First-principles data

cubic Cs3Sb (space group Fm-3m), -1% uniaxial strain along [110] | PBE (remark: doubtful) | orientationally averaged effective hole mass (harmonic average) 0.745 m_e
Li2SnWO6 (space group P4/m) | r2SCAN (remark: doubtful) | orientationally averaged effective hole mass (harmonic average) 1.667 m_e